{"formula": "Sc3Zr", "sg": "P4/mmm", "case": "(110) surface, 6.8 Å film", "xc": "r²SCAN", "density of electronic states g(E) within roughly 0.2 eV on either side of the Fermi level [states/eV per atom]": 2.068}
{"formula": "Cs4RbCuO2Se", "sg": "P4/mmm", "case": "Ba substituting for Rb, 1 in 4", "xc": "r2SCAN+D3(BJ)-ATM", "net spin magnetisation per cell [μB]": 0.980, "largest on-site spin moment [μB]": 0.012}
{"formula": "cubic MgAg2Zn", "sg": "Fm-3m, cubic", "case": "Li-on-Mg substitution (Li_{Mg}), 1 in 8", "xc": "LDA", "density of electronic states g(E) within roughly 0.4 eV on either side of the Fermi level [states/eV per atom]": 0.273}
{"formula": "rhombohedral Mg2ScWO6", "sg": "R3, rhombohedral", "xc": "r2SCAN-L", "density of electronic states g(E) within roughly 0.4 eV on either side of the Fermi level [states/eV per atom]": 0.566}
{"formula": "Au3Cu", "sg": "I4/mmm", "case": "(100) surface, 7.9 Å film", "xc": "r²SCAN", "work function φ [eV]": 4.85}
{"formula": "TaW4Mo5", "sg": "P4/mmm", "case": "(101) surface, 9.3 Å film", "xc": "HSE06", "work function φ [eV]": 3.81}
{"formula": "trigonal InGa2TeSe2", "sg": "P3m1, trigonal", "case": "Bi-on-Te substitution (Bi_{Te}) (site 2 of 2), 1 in 8", "xc": "PBEsol+D3(BJ)", "remark": "doubtful: the moment doesn't fit the electron count, so bands are partly filled on this k-mesh", "net spin magnetisation per cell [μB]": 0.554, "largest on-site spin moment [μB]": 0.104}
{"formula": "monoclinic Ba3In2As2P2", "sg": "Cm, monoclinic", "xc": "r²SCAN", "cell volume per atom [Å³/atom]": 31.0}
{"formula": "tetragonal Sr2Pd4ZnSi3", "sg": "P-4m2, tetragonal", "xc": "r2SCAN+rVV10", "density of electronic states g(E) within roughly 0.4 eV on either side of the Fermi level [states/eV per atom]": 0.475}
{"formula": "tetragonal BaAg2Al2", "sg": "I4/mmm, tetragonal", "xc": "r²SCAN", "cell volume per atom [Å³/atom]": 23.9}
{"formula": "rhombohedral BaBiO3", "sg": "R-3, rhombohedral", "case": "Zr-on-Bi substitution (Zr_{Bi}) (site 1 of 2), 1 in 8", "xc": "HSE06", "remark": "doubtful: it includes the strain energy of another functional's geometry", "energy of substitution [eV]": -7.35}
{"formula": "Au", "sg": "Im-3m", "xc": "LDA", "density of electronic states g(E) within roughly 0.4 eV on either side of the Fermi level [states/eV per atom]": 0.285}
{"formula": "rhombohedral MgCN2(11-20) surface", "sg": "R-3m, rhombohedral", "case": "6.5 Å film", "xc": "HSE06", "CBM depth below vacuum [eV]": 1.53}
{"formula": "BaMnFeAs2", "sg": "I-4m2", "xc": "r2SCAN+rVV10", "remark": "doubtful: the run may have ended in a false, metastable or unconverged electronic or spin state", "density of electronic states g(E) within roughly 0.4 eV on either side of the Fermi level [states/eV per atom]": 0.656, "spin polarization ratio near the Fermi energy [%]": -27.15}
{"formula": "orthorhombic BaP2O4H4", "sg": "Ccce, orthorhombic", "case": "neutral native H interstitial (H_{i}), 44-atom cell, from the pure elements", "xc": "r2SCAN+D3(BJ)", "ΔEf [eV]": 2.68}
{"formula": "cubic Pd3Al", "sg": "Pm-3m, cubic", "xc": "r²SCAN", "density of electronic states g(E) within roughly 0.4 eV on either side of the Fermi level [states/eV per atom]": 0.692, "Hill-averaged shear modulus GH [GPa]": 53.30, "Young's modulus (Voigt–Reuss–Hill average) [GPa]": 145.8, "single-crystal elastic constant C11 [GPa]": 216.4, "single-crystal elastic constant C12 [GPa]": 166.9, "single-crystal elastic constant C44 [GPa]": 88.52}
{"formula": "monoclinic Mo3Al8", "sg": "C2/m, monoclinic", "case": "Pb-on-Al substitution (Pb_{Al}) (site 4 of 4), 1 in 24", "xc": "LDA", "density of electronic states g(E) within roughly 0.4 eV on either side of the Fermi level [states/eV per atom]": 0.224}
{"formula": "trigonal Hf4ZrS8Te2", "sg": "P3m1, trigonal", "case": "As-on-S substitution (As_{S}) (site 2 of 8), 1 in 24", "xc": "SCAN+rVV10", "remark": "doubtful: it includes the strain energy of another functional's geometry", "energy of substitution [eV]": 3.06}
{"formula": "monoclinic Ag8Al3", "sg": "C2/m, monoclinic", "case": "neutral Al on the Ag site (Al_{Ag}) (site 3 of 4), 33-atom cell", "xc": "r2SCAN+SOC", "density of electronic states g(E) within roughly 0.4 eV on either side of the Fermi level [states/eV per atom]": 0.251}
{"formula": "orthorhombic CaMg5Ag2(100) surface", "sg": "Immm, orthorhombic", "case": "5.4 Å film", "xc": "rMS-RPBEl", "remark": "doubtful: it includes the strain energy of another functional's geometry", "surface energy γ [J/m2]": 0.71}
{"formula": "wolframite-type InVO4", "sg": "P2/c, monoclinic", "case": "Fe-on-In substitution (Fe_{In}), 1 in 4", "xc": "HSE06", "calculated largest energy gap near the Fermi level [eV]": 3.097, "calculated HOMO-LUMO energy gap ΔEHL [eV]": 3.097, "net spin magnetisation per cell [μB]": 5, "largest on-site spin moment [μB]": 4.082}
{"formula": "orthorhombic BeZnS2", "sg": "Pna21, orthorhombic", "xc": "r²SCAN", "hole conductivity effective mass (directional harmonic mean) [m₀]": 0.579}
{"formula": "tetragonal V5Pt4Ni", "sg": "P4/mmm, tetragonal", "xc": "PBEsol", "density of electronic states g(E) within roughly 0.2 eV on either side of the Fermi level [states/eV per atom]": 0.841, "Hill-averaged shear modulus GH [GPa]": 138.7, "Young's modulus (Voigt–Reuss–Hill average) [GPa]": 353.5, "single-crystal elastic constant C11 [GPa]": 529.0, "single-crystal elastic constant C12 [GPa]": 91.33, "single-crystal elastic constant C13 [GPa]": 173.3}
{"formula": "hexagonal Ru2IrCo", "sg": "P-6m2, hexagonal", "xc": "SevenNet-l3i5 (machine-learned potential)", "cell volume per atom [Å³/atom]": 13.6}
{"formula": "tetragonal Ti2Ni2Ag", "sg": "P4/mbm, tetragonal", "case": "Ta-on-Ti substitution (Ta_{Ti}), 1 in 12", "xc": "GAM", "energy of substitution [eV]": 0.65}
{"formula": "monoclinic Ag6Zn6Sn", "sg": "C2/m, monoclinic", "case": "neutral missing Zn atom (v_{Zn}) (site 2 of 3), 26-atom cell", "xc": "r²SCAN", "mean outward relaxation of the nearest neighbours around the defect [Å]": -0.066, "largest displacement magnitude among host-lattice atoms [Å]": 0.136}
{"formula": "monoclinic Ca5Au2(001) surface", "sg": "C2/c, monoclinic", "case": "7.6 Å film", "xc": "HSE06", "work function φ [eV]": 2.83}
{"formula": "In7PAs4Sb2", "sg": "R3m", "case": "neutral Sb vacancy (site 1 of 2), 42-atom cell, from the pure elements", "xc": "LDA", "remark": "doubtful: it includes the strain energy of another functional's geometry", "ΔEf [eV]": 1.86}
{"formula": "zinc blende AlAs", "case": "Bi-on-As substitution (Bi_{As}), 3.7% Bi", "experimental value": "undoped AlAs (F-43m): band gap 2.16 eV (298 K)", "xc": "revPBE0", "calculated largest energy gap near the Fermi level [eV]": 2.776, "calculated HOMO-LUMO energy gap ΔEHL [eV]": 2.776}
{"formula": "monoclinic UFe4Al8", "sg": "C2/m, monoclinic", "case": "In-on-Al substitution (In_{Al}) (12-fold site), 1 in 16", "xc": "PBEsol", "a [Å]": 10.01, "b [Å]": 8.633, "unit-cell parameter c [Å]": 4.971, "mean dopant-site bond length (CN = 12) [Å]": 2.786, "per-atom volume change ΔV/V0 [%]": 2.053}
{"formula": "tetragonal Al2Te3", "sg": "I41md, tetragonal", "xc": "HSE06", "a [Å]": 7.740, "unit-cell parameter c [Å]": 11.99}
{"formula": "monoclinic InGa2AsSb2(010) surface", "sg": "Cm, monoclinic", "case": "8.6 Å film", "xc": "HSE06", "calculated minimum direct energy gap [eV]": 1.496}